Simulation summary

* NbHf4C5 (space group I4/m), (100) surface, film 10.8 angstroms in thickness: hybrid DFT (HSE06) (remark: doubtful) work function 3.6 eV
* Ga2Cu6Cd3Mg (space group P3m1): DFT (r2SCAN) volume 15 Å³/atom